HSE06 ΔSCF on r²SCAN+rVV10 geometries run on am-Al2O3 with a surface OH concentration of 7.2 per nm², surface Al atom (bonded to 4 O, and to O of the adsorbate; 2.4 Å below the adsorbate-free surface's top heavy atom) beside reacted CO2 (turned into CHO3 (with OH from the slab, on Al)), at a coverage of 0.90/nm² (remark: one small patch, and a learned potential made the glass; the surface is metastable, as it has a lower form; its calibration, in a metal, may not carry over; other products may be lower) finished: Al 2p3/2 core-electron binding energy (CEBE) from the adsorbate-free substrate's vacuum level on a scale anchored to one measured line = 80.28 eV
LAK on r²SCAN geometries run on amorphous In-Ga-Zn oxide (In:Ga:Zn = 1:1:2), O atom (bonded to 1 In, 1 Ga and 2 Zn; 2.70 Å from the defect) at interstitial H (charge +1; as a hydroxyl; nearest metals Zn at 2.2 Å, Zn at 2.4 Å, Zn at 2.5 Å, Ga at 2.5 Å and In at 2.7 Å) (remark: such values missed their lab check; a learned potential made the glass) finished: ¹⁷O NMR quadrupolar coupling parameter C_Q = 3.05 MHz
LDA run on Ti-site co-substituted SrTiO3 perovskite (1 In + 1 Ta, 8-f.u. cell), space group Cm, lowest-energy configuration sampled, fully relaxed at zero pressure (remark: not checked against measurements; functionals give different space groups) finished: computed band gap = 1.9 eV
r²SCAN+rVV10 run on Si(100)-(2×1) with one Cl on each dimer atom and adsorbed Mo(C6H6)2, undissociated, 0.85 molecules/nm² (remark: the gap nearly closes, so it's sensitive to the cell and method) finished: shortest nonbonded H···Cl distance between adsorbate H and surface Cl = 2.88 Å, largest adsorption-induced change in Mo-C bond length = 0.012 Å
RPBE run on the Si adatom on Si-terminated C49 TiSi2(110), top atoms shifted to the lowest form found in the cut's own cell (remark: the same calculation in r2SCAN missed its lab check on pure metals' adatoms; its lowest form is 2 × Si vacancy plus 3 × Si adatom; a lower form of the defect may exist; uses lower magnetic states in which it wasn't relaxed; another, rearranged cut of this plane is lower; this form of the face wouldn't be stable in equilibrium) finished: activation energy for migration along [001] = 0.84 eV, TS energy along [001] relative to the unreconstructed defect = 0.56 eV
r2SCAN run on Dy2O3 (dysprosium oxide) (Ia-3, No. 206), B_O finished: unpaired electron number in the q = +5 state = 0.0, unpaired electron number in the q = +4 state = 1, unpaired electron number in the q = +3 state = 0.0, unpaired electron number in the q = +2 state = 1, unpaired electron number in the q = 0 state = 1, unpaired electron number in the q = -1 state = 0.0
LC-ωPBE-D3(BJ)/SMD//B3LYP-D4 run on aqueous-phase hydrolysis of the Si-O linkage by H3O⁺ in the Si(OSiH3)2Cl-OSiH3 cluster representing SiO2, associative attack at 1 molar etchant, with 3 more water molecules included explicitly (remark: this method missed its lab check; a lower path may exist; probably too high, as the hydronium must stay beside the bond) finished: effective activation Gibbs energy at 25 °C (maximum rise above the lowest preceding minimum, reactants included) = 115.3 kJ/mol, log10 k (Eyring, per bond, k in s⁻¹, 25 °C, 1 M etchant) = -7.4
r²SCAN with HSE06 band edges run on sinoite (disilicon dinitride oxide), La_Si (remark: less sure for a partly filled d or f shell; an unsure finite-size correction; a charge may not be stable; the host's gap may be too narrow; this method missed its lab check) finished: charge-state transition level (2-/3-) referenced to the VBM = 6.23 eV, charge-state transition level (2-/3-) under the CBM = 0.39 eV